DFT results

## the gas-phase dissociative ionization e⁻ + BHEt2 → BHEt + C2H5⁺ + 2 e⁻
CCSD(T)//ωB97X-D3(BJ) results
remark: not checked against measurements
thermochemical threshold E<sub>th</sub>(0 K): 12.37 eV

## gas-phase dissociative electron attachment e⁻ + BCl(NMe2) → B(NMe2) + Cl⁻
ωB97M-V//ωB97X-D3(BJ) results
remark: not checked against measurements
thermochemical threshold E<sub>th</sub>(0 K): 0.06 eV

## the gas-phase dissociative ionization e⁻ + SiBr(OMe)2 → SiBr(OMe) + OCH3⁺ (rearranged) + 2 e⁻
PBE0-D3(BJ)//ωB97X-D3(BJ) results
remark: not checked against measurements
thermochemical threshold E<sub>th</sub>(0 K): 10.19 eV

## dissociative ionization of gaseous HfCl<sub>3</sub>(OAc) into HfCl<sub>2</sub>(OAc) + Cl⁺ + 2 e⁻ by electron impact
B2GP-PLYP-D3(BJ)//ωB97X-D3(BJ) results
remark: not checked against measurements
thermochemical threshold E<sub>th</sub>(0 K): 18.15 eV

## gas-phase dissociative ionization e⁻ + GeH(OMe) → Ge(OMe)⁺ + H + 2 e⁻
ωB97M-V//ωB97X-D3(BJ) results
remark: not checked against measurements
thermochemical threshold E<sub>th</sub>(0 K): 9.32 eV

## gas-phase dissociative electron attachment e⁻ + V(O)Me3 → V(O)Me2⁻ + CH3
CCSD(T)//ωB97X-D3(BJ) results
remark: not checked against measurements; some of this molecule's thresholds have a large triples correction
thermochemical threshold E<sub>th</sub>(0 K): 1.12 eV

## gas-phase dissociative electron attachment e⁻ + AlF3(NCMe) → AlF2(NCMe)⁻ (as loosely held pieces) + F, NCMe: acetonitrile
B2GP-PLYP-D3(BJ)//ωB97X-D3(BJ) results
remark: not checked against measurements
thermochemical threshold E<sub>th</sub>(0 K): 5.51 eV

## the gas-phase dissociative ionization e⁻ + Ga(NCO)3 → Ga(NCO)2 + NCO⁺ + 2 e⁻
r2SCAN-D4//ωB97X-D3(BJ) results
remark: not checked against measurements
thermochemical threshold E<sub>th</sub>(0 K): 15.75 eV